Calculated properties

Within PBEsol+SOC, FrRuCl2F4 (space group #2) (remark: not the ground state) is found to have a net magnetic moment μ of 0.37 μ_B/atom.
Hg3Zn2Se2Te3 (space group #44) was studied in r2SCAN, where its E_f equals -0.39 eV atom⁻¹.
Na2SrPbI6 (space group #146) was studied in PBEsol, where its V/N equals 40.6 Å³/atom.
Within PET-OMat-S (machine-learned potential), Al4BAs3Sb2 (space group #160) (pressure: 0.5 GPa) is found to have a lowest zone-center optical phonon frequency (negative if imaginary) of 36.36 1/cm.
V3Al (space group #123) ((100) biaxial strain, ε = -1.6%) was studied in HSE06, where its theoretical bandgap equals 0.00 eV. In experiments on unstrained V3Al (phase not stated), the band gap is 0 eV (a metal, no gap).
Mg5NiO6 (space group #12) was studied in HISS (remark: doubtful), where its effective mass of electrons equals 4.65 m₀.
SiGe (space group #51) was studied in LDA, where its V/N equals 20.9 Å³/atom.
Mg2Zn4Se5Te (space group P3) was studied in PBEsol, where its harmonic mean of the directional hole effective masses equals 0.313 m₀, its shear modulus (VRH average) equals 20.94 GPa, its E_VRH equals 55.79 GPa, its elastic constant C11 equals 86.13 GPa, its elastic constant C12 equals 44.37 GPa and its elastic constant C13 equals 35.70 GPa.